First-principles data

Formula & System & Method & Remark & Binding energy of the Ir 4f7/2 photoemission line (zero at the Fermi level, calibrated using one measured line) [eV] & Ir 4f7/2 CLS relative to the substrate component [eV] & Initial-state part of BE(Ir 4f7/2) − BE(substrate Ir 4f7/2) [eV] & Final-state relaxation term in BE(Ir 4f7/2) − BE(substrate Ir 4f7/2) [eV] \\
\hline
0.25 ML O(fcc)/Ir(111)-(2×2) & surface Ir atom (bonded to O and 9 Ir, and to Cr of the adsorbate; 1.2 Å below the adsorbate-free surface's top heavy atom; one of 2 alike) beside reacted Cr(CO)6 (split into C4CrO4 (on Ir), CO2 (with O from the slab, with no bond to the surface) and CO (on Ir)), surface concentration Γ = 0.98 nm⁻² & r2SCAN ΔSCF on r2SCAN+rVV10 geometries & its lab check passed, but had no case like this; other products may be lower & 60.56 & -0.24 & -0.26 & 0.02 \\